Q: What does DFT (r2SCAN) give for Pt2VGa (P4/mmm)?
A: The platinum electric field gradient (Vzz) is 6.61 ×10²¹ V/m² and the EFG asymmetry parameter η at the Pt site is 0.00.

Q: What does DFT (r2SCAN) give for Sr3RhAu (P21/c)?
A: The gold electric field gradient (Vzz) is -8.90 ×10²¹ V/m², the EFG asymmetry parameter η at the Au site is 0.20, the Au NQCC (absolute value) is 118 MHz and the highest Au NQR frequency is 59.2 MHz.